Computed values

## trigonal intermetallic TiWAl10 [P312], (0001) biaxial strain, ε = +1.5%
SCAN+rVV10 results
DOS within ~0.4 eV of EF: 0.361 states/eV per atom
spin polarization around the Fermi energy: -28.76 %

## orthorhombic In4NAs3 [Pmm2]
DFT-LDA results
remark: doubtful: it includes the strain energy of another functional's geometry
formation energy from the elements: -0.15 eV atom⁻¹

## tetragonal intermetallic Sc2Ag5 [I4/mmm]
AM05 results
reflectance at 589 nm: 63.95 %
real part of the complex refractive index at 589 nm: 2.051
imaginary refractive index (589 nm): 3.667
real part of the complex refractive index at 193 nm: 1.175
imaginary refractive index (193 nm): 1.544

## orthorhombic strontium mercury fluoride SrHgF4 [Cmcm]
DFT (PBEsol) results
formation energy from the elements: -2.56 eV atom⁻¹

## monoclinic KHSe [P2_1/m]
DFT (PBEsol) results
bulk elastic modulus: 14 GPa

## tetragonal Na4TeO5 [I4]
DFT (PBEsol) results
conduction-band effective mass: 0.47 m_0

## chalcopyrite-type CuPN2, (001) biaxial strain, ε = -1.2%
DFT (PBEsol) results
photon energy at which the absorption coefficient reaches 10 μm⁻¹: 3.052 eV
reflectance at 589 nm: 23.17 %
real part of the complex refractive index at 589 nm: 2.856
imaginary refractive index (589 nm): 0.005
real part of the complex refractive index at 193 nm: 2.232
imaginary refractive index (193 nm): 0.890

## monoclinic C14H24Pb2 [C2/m]
rVV10 results
lowest q = 0 optical phonon frequency ν_opt (minus sign if imaginary): -34.93 1/cm